[DD-r²SCAN + one-dimensional multiphonon theory with HSE06 coupling] diamond-cubic germanium, Cu at a substitutional site (CuGe), net magnetization 2 μB (q = -1), 1 μB (q = -2) (remark: the spin is unsure; depends on the cell's size; from an extrapolated curve; other routes probably dominate; such values missed their lab check badly, and real capture can be far faster): σn (direct multiphonon, 300 K, q = -1) = 4.6e-21 cm²
[r²SCAN-D4//ωB97X-D3(BJ)] dissociative electron attachment to gas-phase RhH(CO)4 yielding H⁻ and Rh(CO)4 (remark: not checked against measurements): 0 K thermochemical threshold energy = 2.10 eV
[r²SCAN ΔSCF] amorphous In-Ga-Zn oxide (In:Ga:Zn = 1:1:4), O atom (neighbours Ga at 1.86 Å (which has 4 O), Zn at 2.07 Å (4 O), Zn at 2.09 Å (4 O), In at 2.19 Å (5 O); 2.15 Å from the defect) at an O vacancy (charge 0; the missing O was bonded to 1 In, 1 Ga and 1 Zn; nearest metals In at 1.9 Å, Zn at 2.0 Å, Ga at 2.0 Å, Zn at 3.2 Å and Zn at 3.3 Å) (remark: not checked against measurements; a learned potential made the glass; it may ionize in a larger cell): EB(O 1s) − ⟨EB(O 1s, defect-free film)⟩ = 0.44 eV
[HSE06 on r²SCAN geometries] amorphous oxide with a metal composition of In:Ga:Zn = 5:1:6, O atom (bonded to 1 In and 3 Zn; 3.58 Å from the defect) at interstitial H (charge -1; as a hydroxyl; nearest metals Zn at 2.3 Å, Zn at 2.3 Å, Zn at 2.5 Å, In at 2.6 Å and Ga at 2.7 Å) (remark: such values missed their lab check; a learned potential made the glass; it may ionize in a larger cell; metals trap two of the electrons, and in HSE06 such forms are almost never as stable as charge +1; includes a lasting rearrangement of the glass): ¹⁷O quadrupole coupling constant (C_Q) = -2.61 MHz
[r²SCAN+rVV10] amorphous Y2Si2O7, reaction Y-O + H2O → Y-OH + H-O of one molecule with one Y-O bond, at one 2.31 Å bond picked as typical, with the attacked Y bonded to 7 O, and the leaving O to 1 Si and 2 Y at angles of 87° and 127° to the bond, at the transition state (remark: a learned potential made the glass; other bonds change too; the highest of 2 saddles; the H passes by way of another atom; the attacked bond doesn't fully break): distance of the departing oxygen atom from the attacked yttrium atom = 3.19 Å, interatomic distance from the attacked Y center to the O of the reacting molecule = 2.28 Å, distance d(O–H) between the molecule's O and the H being transferred = 3.12 Å, interatomic distance between the departing O and the migrating H = 1.01 Å
[r²SCAN+rVV10] (111) surface of silicon with one H atop every top-layer Si atom, etch step (*Si)SiH2Cl + HF(g) → *SiH + SiH2ClF(g) (HF breaking the last Si-Si back bond), 1.15 nm² surface cell: zero-point correction to the activation barrier from the adsorbed state = -0.10 eV, zero-point energy correction to the transition-state energy, relative to the separated reactants = -0.05 eV, zero-point energy contribution to the adsorption energy prior to reaction = 0.05 eV, ZPE correction to the reaction energy (separated reactants → separated products) = 0.02 eV
[LAK on r²SCAN geometries] amorphous In-Zn mixed oxide with a molar In-to-Zn ratio of 5:1, O atom (neighbours In at 2.17 Å (which has 6 O), In at 2.19 Å (5 O), In at 2.25 Å (5 O), In at 2.41 Å (6 O); 1.79 Å from the defect) at an O vacancy (charge +2; the missing O was bonded to 4 In; nearest metals In at 2.1 Å, In at 2.2 Å, In at 2.3 Å, In at 2.3 Å and In at 3.4 Å) (remark: such values missed their lab check; a learned potential made the glass; includes a lasting rearrangement of the glass): ¹⁷O quadrupole coupling constant (C_Q) = -3.16 MHz, quadrupolar asymmetry = 0.65
[r2SCAN] Cu (Fm-3m), Ti-N pair (Ti on Cu's site and interstitial N), 108-site supercell, 4.09 Å apart, sharing 1 host neighbour, N beside 6 Cu (remark: not checked against measurements; may not be converged with the k-mesh): Eb (positive if bound) = 0.017 eV
[ωB97M-V//ωB97X-D3(BJ)] dissociative electron attachment to gas-phase B(O)H yielding BH⁻ + O (remark: not checked against measurements): 0 K thermochemical threshold energy = 9.44 eV
[LAK + Landauer transport] asymmetric 30.0° tilt grain boundary about [0001], (1 -2 1 0)/(1 -1 0 0) in hcp Ru (remark: the same calculation in r2SCAN missed its lab check): Sharvin-corrected specific resistance = 0.895 fΩ m², average reflection probability R for electrons incident from the (1 -2 1 0) grain = 56.9 %, average reflection probability R for electrons incident from the (1 -1 0 0) grain = 55.8 %, specific Landauer conductance (per unit area) = 0.6294 ×10¹⁵ S/m²
[r²SCAN+rVV10] wurtzite AlN with B on 25% of the cation sites, stress-free, one quasi-random Al36B12N48 cell, single domain (remark: this method missed its lab check): piezoelectric strain coefficient d33 = 3.7 pm/V, piezoelectric strain coefficient d31 = -1.9 pm/V, piezoelectric strain coefficient d15 = -1.0 pm/V, thin-film piezoelectric coefficient d33,f along c, substrate-clamped = 2.58 pm/V
[r2SCAN] amorphous oxide with a metal composition of In:Ga:Zn = 5:1:3, In atom (neighbours O at 2.12, 2.13, 2.16, 2.18, 2.23 and 2.39 Å; nearest metal In at 3.08 Å; 4.46 Å from the defect) at an O vacancy (charge +1; the missing O was bonded to 3 In and 1 Zn; nearest metals In at 1.9 Å, In at 2.1 Å, In at 2.7 Å, Zn at 2.7 Å and In at 3.6 Å) (remark: a learned potential made the glass; it may ionize in a larger cell; this form is never the stable one in HSE06): s-channel spin population in the atom's projector augmented-wave sphere = 0.002 electrons, p-orbital spin population in the atom's PAW sphere = 0.001 electrons, net spin of d character in the atom's projector augmented-wave sphere = 0.001 electrons
[ωB97M-V//ωB97X-D3(BJ)] gas-phase fragmentation reaction [CoH(CO)4]⁺ → [CO]⁺ + CoH(CO)3 (remark: not checked against measurements; far from the other functionals; the double hybrid and the other functionals disagree): D(0 K) = 7.90 eV
[transition-state theory on r²SCAN+rVV10] Ir(111) surface, no adsorbates or surface termination groups, reaction SiMe3* → SiMe2* + Me* (further dissociation; following SiMe3(NMe2) → SiMe3* + NMe2*; the grafted Si is bonded to one Ir of the surface), 1.02 nm² surface cell (remark: not checked against measurements): log10 kIS→TS (k in s⁻¹, IS = start of the path) at 100 °C = 7.7, log10 kIS→TS (k in s⁻¹, IS = start of the path) at 200 °C = 8.6, log10 kIS→TS (k in s⁻¹, IS = start of the path) at 300 °C = 9.2, log10 kIS→TS (k in s⁻¹, IS = start of the path) at 400 °C = 9.7
[r²SCAN ΔSCF] amorphous InGaZnO4 of low density (5.24 g/cm³), In atom (neighbours O at 2.06, 2.13, 2.28, 2.32 and 2.48 Å; H at 1.80 Å; nearest metal Ga at 3.01 Å; 1.8 Å from the defect) at interstitial H (charge -1; as H on metal; nearest metals In at 1.8 Å, Zn at 2.7 Å, Zn at 2.7 Å, Ga at 2.9 Å and Ga at 3.3 Å) (remark: not checked against measurements; a learned potential made the glass; usually not the lowest form at this charge; without the cell's charged background, about 0.2 eV higher per unit of positive charge): EB(In 3d) − ⟨EB(In 3d, defect-free film)⟩ = -0.42 eV
[ωB97M-V//ωB97X-D3(BJ)] e + TaO2I → I + TaO2+ + 2e (dissociative ionization, gas phase) (remark: not checked against measurements): 0 K thermochemical threshold energy = 11.77 eV
[r²SCAN+rVV10] a free-standing (111) film of 5 cation layers cut from monoclinic (P21/c) HfO2, with 3 H2O taken up on each face per 49 Å² cell (remark: not checked against measurements): separation of cation layers 1 and 2 (layer 1 outermost, mean of the two faces) = 2.821 Å, separation of cation layers 2 and 3 (layer 1 outermost, mean of the two faces) = 2.815 Å
[r²SCAN-D4//ωB97X-D3(BJ)] the gas-phase dissociation RuCl(CO)4 → RuCl(CO)3 + CO (remark: not checked against measurements): BDE(0 K) = 1.28 eV
[HSE06] interstitial O2 in an amorphous In–Ga–Zn oxide with atomic ratio In:Ga:Zn = 1:4:1, void-adjacent site where it sits as triplet O2 in charge state 0, neither O bonded to a metal, EF at the CBM, relative to O2 gas (remark: a learned potential made the glass; not checked against measurements, and a related check on crystals missed; without dispersion; one site in one model): formation energy in charge state 0 = 0.56 eV, formation energy in charge state -1 = 0.46 eV, formation energy in charge state -2 = -0.15 eV
[scalar-relativistic r²SCAN] isolated neutral In–Xe diatomic system, lowest electronic state found, unrestricted calculation: ⟨S**2⟩ at r = 0.35 Å = 0.75, ⟨S**2⟩ at r = 0.4 Å = 0.75, ⟨S**2⟩ at r = 0.45 Å = 0.75, ⟨S**2⟩ at r = 0.5 Å = 0.76, ⟨S**2⟩ at r = 0.6 Å = 1.91, ⟨S**2⟩ at r = 0.7 Å = 8.75
[LAK on r²SCAN geometries] amorphous oxide with a metal composition of In:Ga:Zn = 2:3:1, O atom (bonded to 1 In, 1 Ga and 1 Zn at 1.84 to 2.04 Å), quenched structure 1, no defects (remark: such values missed their lab check; a learned potential made the glass): ¹⁷O quadrupole coupling constant (C_Q) = 4.95 MHz
[transition-state theory on r²SCAN+rVV10] hydroxylated (101) surface of α-cristobalite SiO2, 4.9 OH nm⁻², all single silanols, reaction Hf-O-H* + ZnEt2 → Hf-O-ZnEt* + C2H6 (next cycle's ligand exchange; following O-H* + HfCl4 → O-HfCl3* + HCl and then O-HfCl3* + H2O → O-HfCl2(OH)* + HCl and then O-HfCl2(OH)* + H2O → O-HfCl(OH)2* + HCl and then O-HfCl(OH)2* + H2O → O-Hf(OH)3* + HCl; the grafted Hf is bonded to one O and one OH of the surface), 1.63 nm² surface cell (remark: this method missed its lab check on barriers): decadic logarithm of the rate per available site in 1/s, from the gas phase over the barrier, at 1 Torr and 100 °C = 1.1, decadic logarithm of the rate per available site in 1/s, from the gas phase over the barrier, at 1 Torr and 200 °C = 1.0, decadic logarithm of the rate per available site in 1/s, from the gas phase over the barrier, at 1 Torr and 300 °C = 1.0, decadic logarithm of the rate per available site in 1/s, from the gas phase over the barrier, at 1 Torr and 400 °C = 0.9, common logarithm of the rate constant in s⁻¹ for the adsorbed reactant to cross the barrier at 100 °C = 4.1, common logarithm of the rate constant in s⁻¹ for the adsorbed reactant to cross the barrier at 200 °C = 6.0
[r²SCAN+rVV10] bare (110) face of tungsten, reaction SiH3(NiPr2) → SiH2(NiPr2)* + H* (SiH3(NiPr2) = (diisopropylamino)silane) at a full inhibitor layer of aniline (bound by aniline → C6H6N* + ½ H2; 2.0 per nm²), less one molecule per cell,, 1.48 nm² supercell (remark: not checked against measurements; other bonds change too): ETS relative to the separated reactants = -4.22 eV, reaction energy to the adsorbed products, relative to the separated reactants = -4.53 eV
[HSE06 ΔSCF] amorphous Al2O3 on an amorphous InGaZnO4 substrate, O atom (bonded to 1 Al at 1.72 Å, 1 Zn at 1.87 Å and 1 In at 2.08 Å; 3.1 Å from the defect's centre; 2.0 Å into the amorphous InGaZnO4 from the interface) at an O vacancy with added 2 F (charge 0; 0.5 Å into the amorphous Al2O3 from the interface) in a stack (remark: atoms' shifts narrowly missed their lab check; one small model of the interface; includes a wider rearrangement of the stack; atoms move off their sites): O 1s core-level shift with respect to the mean binding energy in the interior of a-InGaZnO4 without the defect = 0.53 eV